Relaxed structures from a DFT study of S on P's site at the P core of the Lomer edge dislocation in InP (F-43m)

They can include metastable forms and reference structures, such as a clean host or a free molecule. Learned potentials proposed many of the starting structures, and made any amorphous part.

The defect in the dipole's cell (In280P279S, charge -1), relaxed in r2SCAN:
560
Lattice="20.6708 -20.9767 -2.0937 20.6722 20.9767 2.0832 0 0 16.707" pbc="T T T"
In 20.753 -18.75 0.004
P 18.78 -17.196 -0.002
P 22.902 -17.246 -0.002
In 21.272 -12.769 -0.004
In 25.406 -12.79 -0.005
In 17.215 -12.645 -0.004
In 13.128 -12.471 -0.004
P 23.352 -11.256 -0.005
P 27.559 -11.329 -0.006
P 19.289 -11.201 -0.004
P 11.018 -11.116 -0.005
P 15.226 -11.113 -0.004
In 8.951 -6.93 -0.002
In 13.086 -6.929 -0.004
In 17.177 -6.845 -0.005
In 21.188 -6.745 -0.005
In 25.342 -6.733 -0.007
In 29.569 -6.623 -0.007
In 33.798 -6.617 -0.008
P 11.018 -5.542 -0.003
P 6.934 -5.444 0
P 15.102 -5.444 -0.005
P 19.11 -5.236 -0.005
P 23.217 -5.228 -0.006
P 27.389 -5.172 -0.007
P 35.978 -5.158 -0.009
P 31.683 -5.029 -0.008
In 9.654 -1.237 -0.002
In 12.386 -1.236 -0.003
In 5.765 -0.855 0
In 16.276 -0.853 -0.005
In 1.66 -0.776 0
In 20.385 -0.774 -0.005
In 24.503 -0.752 -0.006
In 38.905 -0.762 -0.01
In 28.693 -0.562 -0.007
In 34.73 -0.604 -0.008
In 29.869 2.603 1.916
P 29.281 -2.101 2.048
P 34.053 -2.061 2.039
P 31.632 4.379 2.038
P 20.252 -20.205 2.081
In 23.145 -15.773 2.087
In 19.024 -15.735 2.087
P 25.296 -14.298 2.084
P 21.13 -14.242 2.086
P 17.151 -14.059 2.098
In 19.293 -9.758 2.085
In 23.361 -9.756 2.084
In 27.549 -9.778 2.083
In 31.69 -9.781 2.08
In 11.018 -9.711 2.082
In 15.21 -9.709 2.085
P 8.921 -8.336 2.086
P 13.115 -8.336 2.084
P 17.262 -8.265 2.085
P 25.444 -8.251 2.084
P 21.307 -8.221 2.085
P 29.618 -8.183 2.081
In 11.018 -4.134 2.086
In 7.066 -4.03 2.091
In 14.972 -4.028 2.086
In 18.876 -3.776 2.086
In 22.985 -3.749 2.089
In 27.227 -3.663 2.088
In 36.132 -3.636 2.076
In 31.645 -3.438 2.051
P 9.068 -2.583 2.088
P 12.967 -2.584 2.087
P 5.266 -2.284 2.087
P 16.771 -2.283 2.082
P 20.85 -2.225 2.08
P 24.998 -2.212 2.076
P 38.382 -2.21 2.073
In 8.52 2.013 2.09
In 13.523 2.013 2.087
In 4.245 2.187 2.093
In 17.8 2.189 2.087
In 21.967 2.226 2.089
In 26.05 2.277 2.079
In 37.338 2.267 2.078
In 33.542 2.829 2.143
P 11.021 3.223 2.088
P 6.483 3.623 2.089
P 15.56 3.623 2.086
P 19.814 3.731 2.086
P 23.933 3.785 2.088
P 27.815 4.042 2.084
P 35.658 4.117 2.111
In 8.947 8.029 2.087
In 13.094 8.03 2.086
In 17.307 8.187 2.086
In 21.442 8.208 2.085
In 25.506 8.313 2.08
In 29.582 8.499 2.072
P 11.021 9.63 2.087
P 15.153 9.649 2.086
P 19.359 9.723 2.085
P 23.432 9.766 2.083
P 27.485 9.861 2.081
In 25.532 14.13 2.083
In 21.522 14.228 2.084
In 17.36 14.254 2.085
P 19.492 15.748 2.084
P 23.599 15.739 2.084
P 31.688 -5.014 4.146
In 28.964 -0.645 4.146
P 30.57 1.382 4.138
P 32.803 1.367 4.148
In 31.679 5.761 4.112
In 20.712 -18.76 4.171
P 22.872 -17.255 4.171
P 18.738 -17.207 4.17
In 21.268 -12.77 4.175
In 25.404 -12.791 4.173
In 17.216 -12.636 4.186
In 13.116 -12.479 4.16
P 23.35 -11.257 4.173
P 27.558 -11.331 4.171
P 19.29 -11.196 4.179
P 11.017 -11.112 4.172
P 15.216 -11.118 4.17
In 8.951 -6.932 4.176
In 13.085 -6.93 4.173
In 17.176 -6.847 4.176
In 21.189 -6.743 4.173
In 25.345 -6.735 4.176
In 29.58 -6.618 4.164
In 33.794 -6.614 4.161
P 11.017 -5.543 4.175
P 6.935 -5.446 4.179
P 15.101 -5.445 4.174
P 19.109 -5.238 4.175
P 23.221 -5.23 4.177
P 27.393 -5.175 4.176
P 35.975 -5.154 4.163
In 9.651 -1.23 4.175
In 12.388 -1.23 4.174
In 5.734 -0.851 4.176
In 1.583 -0.769 4.174
In 16.308 -0.85 4.172
In 20.46 -0.767 4.168
In 24.673 -0.731 4.16
In 38.718 -0.731 4.157
In 34.437 -0.635 4.152
P 7.941 0.619 4.175
P 14.098 0.619 4.172
P 3.769 0.738 4.176
P 18.273 0.739 4.171
P 22.462 0.771 4.168
P 26.68 0.834 4.157
P 36.71 0.838 4.159
In 11.021 4.819 4.177
In 6.666 5.115 4.178
In 15.377 5.115 4.176
In 19.572 5.203 4.176
In 23.692 5.241 4.176
In 27.691 5.48 4.153
In 35.729 5.536 4.194
P 8.926 6.462 4.176
P 13.117 6.462 4.176
P 17.418 6.679 4.175
P 21.585 6.736 4.176
P 25.594 6.884 4.171
P 29.591 7.107 4.16
P 33.78 7.098 4.156
In 15.16 11.201 4.174
In 19.348 11.224 4.174
In 23.421 11.211 4.171
In 27.5 11.263 4.169
P 17.263 12.733 4.173
P 25.448 12.709 4.172
P 13.09 12.797 4.172
P 21.406 12.752 4.173
In 19.725 17.224 4.181
In 23.833 17.199 4.175
P 21.859 18.752 4.169
P 34.024 -2.099 6.249
In 29.92 2.744 6.233
In 33.462 2.752 6.242
P 31.69 4.468 6.245
In 29.587 8.498 6.248
P 20.24 -20.206 6.26
In 23.132 -15.78 6.26
In 19.006 -15.743 6.26
P 25.287 -14.303 6.259
P 21.116 -14.25 6.259
P 17.116 -14.088 6.26
In 23.362 -9.756 6.261
In 27.553 -9.777 6.258
In 31.692 -9.78 6.256
In 11.018 -9.713 6.263
In 15.201 -9.717 6.262
In 19.298 -9.747 6.262
P 8.922 -8.338 6.265
P 13.113 -8.335 6.262
P 17.256 -8.271 6.262
P 25.446 -8.252 6.263
P 21.313 -8.215 6.263
P 29.622 -8.18 6.254
In 11.019 -4.133 6.263
In 7.065 -4.026 6.266
In 14.974 -4.024 6.261
In 18.889 -3.769 6.26
In 23.008 -3.734 6.259
In 27.255 -3.65 6.256
In 36.124 -3.644 6.254
In 31.682 -3.487 6.252
P 9.069 -2.581 6.264
P 12.968 -2.582 6.262
P 5.26 -2.284 6.265
P 16.779 -2.283 6.26
P 20.868 -2.221 6.259
P 25.034 -2.201 6.255
P 38.349 -2.199 6.252
P 29.353 -2.104 6.253
In 8.508 2.01 6.264
In 13.534 2.011 6.262
In 4.221 2.183 6.265
In 17.823 2.184 6.26
In 22.003 2.215 6.258
In 26.099 2.245 6.25
In 37.29 2.253 6.253
P 11.021 3.218 6.263
P 6.467 3.618 6.264
P 15.575 3.619 6.262
P 19.842 3.722 6.26
P 23.978 3.767 6.258
P 27.811 4.061 6.254
P 35.576 4.066 6.255
In 8.947 8.029 6.265
In 13.095 8.029 6.263
In 17.309 8.187 6.263
In 21.445 8.207 6.264
In 25.508 8.316 6.258
P 11.021 9.63 6.263
P 15.154 9.649 6.262
P 19.361 9.723 6.263
P 23.434 9.767 6.261
P 27.489 9.858 6.257
In 25.533 14.128 6.262
In 21.523 14.226 6.264
In 17.357 14.255 6.26
P 19.492 15.744 6.268
P 23.599 15.738 6.263
In 20.712 -18.76 8.349
P 22.872 -17.255 8.348
P 18.738 -17.207 8.349
In 21.268 -12.772 8.345
In 25.406 -12.791 8.345
In 17.215 -12.638 8.336
P 23.35 -11.261 8.346
P 27.56 -11.33 8.345
P 19.29 -11.199 8.343
In 17.18 -6.843 8.347
In 21.197 -6.736 8.349
In 25.354 -6.725 8.347
In 29.581 -6.628 8.346
In 33.799 -6.626 8.345
P 15.104 -5.443 8.349
P 19.115 -5.234 8.347
P 23.23 -5.22 8.348
P 27.408 -5.163 8.347
P 35.973 -5.157 8.345
P 31.691 -5.037 8.346
In 16.313 -0.849 8.348
In 20.468 -0.766 8.348
In 24.681 -0.732 8.348
In 38.706 -0.73 8.344
In 28.965 -0.64 8.346
In 34.417 -0.638 8.345
P 14.102 0.618 8.35
P 18.28 0.738 8.348
P 22.473 0.77 8.348
P 26.691 0.831 8.347
P 36.694 0.833 8.344
P 30.575 1.383 8.346
P 32.807 1.382 8.346
In 15.383 5.113 8.35
In 19.582 5.197 8.349
In 23.708 5.228 8.348
In 27.696 5.486 8.346
In 35.686 5.495 8.344
In 31.691 5.806 8.345
P 17.425 6.675 8.35
P 21.598 6.727 8.348
P 25.599 6.884 8.347
P 29.587 7.119 8.346
P 33.794 7.123 8.345
In 15.159 11.203 8.348
In 19.346 11.226 8.35
In 23.422 11.211 8.35
In 27.504 11.259 8.348
P 17.261 12.735 8.35
P 25.451 12.706 8.349
P 13.09 12.8 8.345
In 19.705 17.242 8.349
In 23.824 17.206 8.349
P 21.844 18.755 8.348
In 13.116 -12.48 8.364
P 11.017 -11.113 8.353
P 15.216 -11.12 8.352
In 8.951 -6.931 8.352
In 13.086 -6.928 8.351
P 11.018 -5.543 8.351
P 6.934 -5.444 8.353
In 9.651 -1.229 8.351
In 12.389 -1.229 8.351
In 5.729 -0.85 8.353
In 1.575 -0.767 8.354
P 7.938 0.618 8.352
P 3.762 0.737 8.353
In 11.021 4.816 8.351
In 6.66 5.112 8.352
P 8.923 6.459 8.351
P 13.119 6.459 8.351
P 21.407 12.751 8.352
P 20.252 -20.205 10.44
In 23.145 -15.774 10.432
In 19.024 -15.736 10.434
P 25.297 -14.299 10.433
P 21.13 -14.244 10.434
P 17.151 -14.06 10.424
In 19.294 -9.758 10.434
In 23.362 -9.757 10.432
In 27.552 -9.778 10.435
In 31.691 -9.781 10.434
In 11.018 -9.711 10.443
In 15.211 -9.709 10.436
P 8.921 -8.337 10.441
P 13.115 -8.337 10.438
P 17.263 -8.266 10.435
P 25.446 -8.253 10.43
P 21.309 -8.222 10.432
P 29.622 -8.181 10.438
In 11.019 -4.133 10.439
In 7.064 -4.025 10.441
In 14.975 -4.024 10.436
In 18.888 -3.77 10.436
In 23.009 -3.734 10.437
In 27.255 -3.65 10.437
In 36.124 -3.644 10.435
In 31.682 -3.487 10.439
P 9.069 -2.581 10.44
P 12.968 -2.582 10.438
P 5.259 -2.284 10.442
P 16.78 -2.283 10.437
P 20.868 -2.222 10.438
P 25.035 -2.2 10.44
P 38.349 -2.199 10.436
P 29.353 -2.104 10.439
P 34.024 -2.099 10.441
In 8.509 2.01 10.44
In 13.534 2.011 10.438
In 4.221 2.183 10.442
In 17.823 2.184 10.437
In 22.003 2.215 10.438
In 26.1 2.245 10.445
In 37.29 2.253 10.434
In 33.462 2.753 10.449
P 11.021 3.218 10.439
P 6.467 3.618 10.44
P 15.575 3.619 10.438
P 19.842 3.722 10.437
P 23.978 3.767 10.438
P 27.811 4.061 10.438
P 35.576 4.066 10.434
P 31.69 4.468 10.446
In 8.948 8.029 10.438
In 13.095 8.03 10.437
In 17.308 8.188 10.436
In 21.443 8.206 10.433
In 25.509 8.314 10.438
In 29.588 8.497 10.445
P 11.022 9.631 10.438
P 15.153 9.651 10.437
P 19.36 9.723 10.436
P 23.434 9.764 10.435
P 27.489 9.857 10.438
In 25.531 14.131 10.436
In 21.517 14.234 10.437
In 17.356 14.256 10.438
P 23.596 15.741 10.437
P 19.484 15.755 10.438
In 29.921 2.744 10.458
In 20.753 -18.75 12.517
P 18.78 -17.197 12.522
P 22.902 -17.246 12.522
In 21.272 -12.769 12.523
In 25.406 -12.791 12.522
In 17.215 -12.645 12.526
In 13.129 -12.471 12.527
P 23.353 -11.257 12.522
P 27.559 -11.33 12.523
P 19.29 -11.201 12.524
P 11.018 -11.117 12.529
P 15.227 -11.113 12.525
In 8.951 -6.931 12.529
In 13.086 -6.929 12.525
In 17.178 -6.846 12.524
In 21.189 -6.747 12.521
In 25.345 -6.736 12.518
In 29.58 -6.619 12.527
In 33.794 -6.615 12.529
P 11.018 -5.543 12.527
P 6.934 -5.446 12.528
P 15.103 -5.445 12.523
P 19.111 -5.237 12.522
P 23.22 -5.232 12.518
P 27.393 -5.176 12.517
P 35.975 -5.155 12.526
P 31.688 -5.015 12.545
In 9.651 -1.23 12.528
In 12.389 -1.23 12.527
In 5.733 -0.851 12.53
In 1.583 -0.769 12.533
In 16.308 -0.85 12.526
In 20.46 -0.768 12.528
In 24.673 -0.731 12.536
In 38.718 -0.731 12.53
In 28.964 -0.645 12.546
In 34.437 -0.636 12.538
P 7.941 0.619 12.53
P 14.098 0.619 12.527
P 3.768 0.738 12.531
P 18.273 0.739 12.526
P 22.462 0.771 12.528
P 26.68 0.834 12.538
P 36.71 0.838 12.529
P 32.804 1.367 12.543
In 11.022 4.819 12.525
In 6.667 5.115 12.526
In 15.377 5.115 12.524
In 19.571 5.202 12.522
In 23.692 5.241 12.521
In 27.692 5.479 12.54
In 35.729 5.535 12.496
P 8.926 6.462 12.526
P 13.117 6.463 12.525
P 17.417 6.68 12.524
P 21.584 6.735 12.521
P 25.595 6.883 12.524
P 29.591 7.106 12.533
P 33.78 7.097 12.534
In 15.159 11.202 12.528
In 19.346 11.224 12.525
In 23.421 11.21 12.523
In 27.5 11.263 12.525
P 17.261 12.734 12.526
P 25.448 12.708 12.523
P 13.09 12.8 12.532
P 21.406 12.75 12.521
In 19.705 17.242 12.526
In 23.823 17.206 12.524
P 21.844 18.755 12.526
P 30.571 1.382 12.553
In 31.679 5.76 12.579
In 33.542 2.83 14.548
P 20.362 -20.194 14.614
In 23.148 -15.773 14.613
In 19.029 -15.734 14.614
P 25.299 -14.297 14.612
P 21.134 -14.241 14.613
P 17.139 -14.076 14.614
In 19.295 -9.757 14.613
In 23.362 -9.756 14.611
In 27.549 -9.778 14.611
In 31.69 -9.781 14.612
In 11.019 -9.711 14.616
In 15.21 -9.709 14.614
P 8.921 -8.337 14.617
P 13.116 -8.335 14.614
P 17.263 -8.266 14.613
P 25.444 -8.251 14.61
P 21.309 -8.22 14.612
P 29.618 -8.183 14.612
In 11.018 -4.134 14.615
In 7.066 -4.029 14.616
In 14.972 -4.028 14.611
In 18.877 -3.775 14.611
In 22.985 -3.75 14.606
In 27.227 -3.663 14.605
In 36.132 -3.636 14.614
In 31.645 -3.438 14.64
P 9.069 -2.583 14.615
P 12.968 -2.584 14.614
P 5.265 -2.284 14.62
P 16.772 -2.283 14.615
P 20.85 -2.224 14.617
P 24.998 -2.213 14.619
P 38.382 -2.211 14.615
P 29.281 -2.101 14.645
In 8.52 2.013 14.615
In 13.523 2.013 14.613
In 4.245 2.187 14.614
In 17.799 2.189 14.61
In 21.967 2.226 14.607
In 26.051 2.277 14.616
In 37.337 2.266 14.61
P 11.021 3.223 14.614
P 6.483 3.623 14.616
P 15.559 3.623 14.613
P 19.814 3.731 14.611
P 23.933 3.785 14.608
P 27.816 4.041 14.609
P 35.658 4.117 14.579
In 8.948 8.029 14.616
In 13.094 8.03 14.615
In 17.307 8.187 14.614
In 21.442 8.208 14.612
In 25.506 8.313 14.614
In 29.582 8.499 14.621
P 11.021 9.63 14.616
P 15.153 9.649 14.615
P 19.359 9.723 14.613
P 23.432 9.766 14.612
P 27.485 9.86 14.613
In 25.531 14.129 14.611
In 21.522 14.226 14.61
In 17.357 14.254 14.616
P 19.491 15.744 14.606
P 23.598 15.738 14.611
P 34.053 -2.061 14.651
P 31.632 4.378 14.654
In 29.87 2.601 14.776
P 7.959 0.623 16.706
P 14.08 0.623 16.703
P 3.816 0.744 16.707
P 18.226 0.744 16.702
P 22.355 0.78 16.702
P 26.432 0.828 16.701
P 36.965 0.809 16.698
P 30.463 1.129 16.7
S 33.532 1.55 16.699
In 11.021 4.819 16.705
In 6.669 5.115 16.706
In 15.375 5.116 16.703
In 19.568 5.203 16.702
In 23.689 5.243 16.702
In 27.687 5.463 16.7
In 35.713 5.506 16.699
In 31.704 5.788 16.699
P 8.927 6.463 16.705
P 13.115 6.463 16.704
P 17.415 6.68 16.703
P 21.581 6.737 16.702
P 25.596 6.881 16.701
P 29.588 7.098 16.7
P 33.801 7.113 16.698
In 15.159 11.201 16.704
In 19.347 11.224 16.703
In 23.42 11.211 16.701
In 27.499 11.265 16.701
P 17.263 12.733 16.704
P 25.447 12.71 16.7
P 13.09 12.797 16.706
P 21.405 12.752 16.701
In 19.724 17.224 16.694
In 23.832 17.2 16.699
P 21.858 18.752 16.705
